ZrCaSiGeO₇ (P1, triclinic); r²SCAN; density 3.990 g/cm³; mean distance to the nearest neighbour 1.768 Å; lattice constant a 4.787 Å; lattice constant b 5.590 Å; lattice constant c 5.600 Å; mean distance from Si to its 4 nearest neighbours 1.636 Å
In₂Cu₂PbMg₂ (C2/m, monoclinic); GGA-PBEsol; density 7.215 g/cm³; mean distance to the nearest neighbour 2.826 Å; lattice constant a 6.357 Å; lattice constant b 6.191 Å; lattice constant c 14.41 Å; β of the conventional cell 96.15 °
AlCu₂Co₃Ni₆ (Immm, orthorhombic); GGA-PBEsol; density 8.829 g/cm³; mean distance to the nearest neighbour 2.459 Å; lattice constant a 3.510 Å; lattice constant b 6.964 Å; lattice constant c 10.51 Å; mean distance from Cu to its 12 nearest neighbours 2.470 Å
TaSe₄ (P4/mcc, tetragonal); r²SCAN; density 7.203 g/cm³; mean distance to the nearest neighbour 2.575 Å; lattice constant a 5.969 Å; lattice constant c 6.430 Å; mean distance from Se to its 5 nearest neighbours 2.795 Å
Mn2Fe4CoNi4Pd (Pmm2); GGA-PBEsol; density 9.104 g/cm³; mean distance to the nearest neighbour 2.437 Å; lattice constant a 2.516 Å; lattice constant b 3.508 Å; lattice constant c 15.16 Å; mean distance from Ni to its 12 nearest neighbours 2.495 Å
Ca₆SeTe₅ (C2/m, monoclinic); HSE06; density 4.213 g/cm³; mean distance to the nearest neighbour 3.099 Å; lattice constant a 7.734 Å; lattice constant b 13.39 Å; lattice constant c 7.729 Å; β of the conventional cell 109.5 °
SnPt₂U₂ (P4/mbm, tetragonal); GGA-PBEsol; density 15.44 g/cm³; mean distance to the nearest neighbour 2.841 Å; lattice constant a 7.624 Å; lattice constant c 3.646 Å; mean distance from Pt to its 9 nearest neighbours 2.914 Å
PbMgCs₂AsP (Pmm2, orthorhombic); r²SCAN; density 4.912 g/cm³; mean distance to the nearest neighbour 3.132 Å; mean distance from P to its 4 nearest neighbours 2.802 Å; mean distance from As to its 4 nearest neighbours 2.909 Å
ordered BaAs₂.₅P₀.₅ (Cm, monoclinic); HSE06; density 5.126 g/cm³; mean distance to the nearest neighbour 2.587 Å; lattice constant a 11.95 Å; lattice constant b 8.022 Å; lattice constant c 5.007 Å; β of the conventional cell 113.3 °
Al₄GaInSe₆ (Cm, monoclinic); HSE06+D3; density 4.015 g/cm³; mean distance to the nearest neighbour 2.449 Å; lattice constant a 17.52 Å; lattice constant b 3.770 Å; lattice constant c 9.978 Å; β of the conventional cell 105.9 °
WV₂Si₅Ge (C2, monoclinic); r²SCAN; density 7.015 g/cm³; mean distance to the nearest neighbour 2.474 Å; lattice constant a 4.624 Å; lattice constant b 7.981 Å; lattice constant c 6.398 Å; β of the conventional cell 90.06 °
CuLi₅Sb₂S₈ (P1, triclinic); GGA-PBEsol; density 2.954 g/cm³; mean distance to the nearest neighbour 2.342 Å; lattice constant a 6.345 Å; lattice constant b 6.712 Å; lattice constant c 7.895 Å; mean distance from Cu to its 4 nearest neighbours 2.272 Å
Cs3KAg4F12 (P422); GGA-PBEsol; density 5.394 g/cm³; mean distance to the nearest neighbour 2.315 Å; lattice constant a 6.241 Å; lattice constant c 8.672 Å; mean distance from Cs to its 12 nearest neighbours 3.119 Å; mean distance from K to its 12 nearest neighbours 3.058 Å
SrGe₂I₆ (C2/m, monoclinic); r²SCAN+rVV10; density 4.677 g/cm³; mean distance to the nearest neighbour 3.029 Å; lattice constant a 18.61 Å; lattice constant b 4.380 Å; lattice constant c 8.837 Å; β of the conventional cell 101.4 °
MgZn2-type Re₂Sc; GGA-PBEsol; density 13.70 g/cm³; mean distance to the nearest neighbour 2.723 Å; lattice constant a 5.240 Å; lattice constant c 8.511 Å; mean distance from Sc to its nearest neighbour 3.037 Å; vs experimental value: a = 5.27, c = 8.59 Å (MgZn2 type)
ordered Ba₀.₅Sr₀.₅Ir (Pmc2₁, orthorhombic); r²SCAN; density 8.620 g/cm³; mean distance to the nearest neighbour 2.766 Å; lattice constant a 4.576 Å; lattice constant b 5.795 Å; lattice constant c 8.854 Å; mean distance from Ba to its 13 nearest neighbours 3.653 Å
SnAl₂Te (I-42d, tetragonal); r²SCAN; density 4.116 g/cm³; mean distance to the nearest neighbour 2.671 Å; lattice constant a 6.219 Å; lattice constant c 12.53 Å; mean distance from Sn to its 4 nearest neighbours 2.641 Å
Ga₇W₄Ta₂B (C2, monoclinic); r²SCAN; density 12.67 g/cm³; mean distance to the nearest neighbour 2.519 Å; lattice constant a 5.181 Å; lattice constant b 17.49 Å; lattice constant c 5.179 Å; β of the conventional cell 116.9 °
TaNbWVS8 (Pmm2); r²SCAN+D3(BJ); density 5.656 g/cm³; mean distance to the nearest neighbour 2.410 Å; lattice constant a 3.263 Å; lattice constant b 12.20 Å; lattice constant c 5.644 Å; mean distance from Ta to its 6 nearest neighbours 2.442 Å
Al₆Rh₆Si₂Ge (R-3, rhombohedral); r²SCAN; density 6.720 g/cm³; mean distance to the nearest neighbour 2.494 Å; lattice constant a 7.078 Å; lattice constant c 15.52 Å; mean distance from Si to its 6 nearest neighbours 2.473 Å; mean distance from Ge to its 6 nearest neighbours 2.508 Å
Al₃CuNiPdZr₂Hf (Pm, monoclinic); r²SCAN; density 7.481 g/cm³; mean distance to the nearest neighbour 2.591 Å; lattice constant a 6.614 Å; lattice constant b 3.910 Å; lattice constant c 6.622 Å; β of the conventional cell 119.6 °
InAlSrGe₂O₈ (P3, trigonal); r²SCAN; density 4.100 g/cm³; mean distance to the nearest neighbour 1.818 Å; lattice constant a 5.470 Å; lattice constant c 7.859 Å; mean distance from Al to its 4 nearest neighbours 1.773 Å; mean distance from In to its 4 nearest neighbours 2.023 Å
AlTiBr₂Cl₄ (P-1, triclinic); r²SCAN; density 3.376 g/cm³; mean distance to the nearest neighbour 2.399 Å; lattice constant a 6.050 Å; lattice constant b 6.241 Å; lattice constant c 6.609 Å; mean distance from Br to its 2 nearest neighbours 2.531 Å
Sc6Zn2CS (C2/m); r²SCAN; density 3.876 g/cm³; mean distance to the nearest neighbour 2.450 Å; lattice constant a 11.81 Å; lattice constant b 3.490 Å; lattice constant c 9.241 Å; β of the conventional cell 90.46 °